Calculated properties

compound, system, theory, remark, ²H quadrupole coupling C_Q (eQV_zz/h) [MHz], EFG asymmetry parameter η
amorphous 1:3:2 indium-gallium-zinc oxide, "H atom (neighbours Ga at 1.55 Å (which has 3 O); nearest O at 2.49 and 2.52 Å) at an O vacancy with one H 3.9 Å away (charge -1; as H on metal; the missing O was bonded to 2 Ga and 1 Zn; the metals nearest to the vacant site are Zn at 1.2 Å, Ga at 1.8 Å, Ga at 2.2 Å, Zn at 3.1 Å and Zn at 3.6 Å)", HSE06 on r2SCAN geometries, "such values missed their lab check, which had only other elements; a learned potential made the glass; metals trap two of the electrons, and in HSE06 such forms are almost never as stable as charge +1; includes a lasting rearrangement of the glass", 0.077, 0.10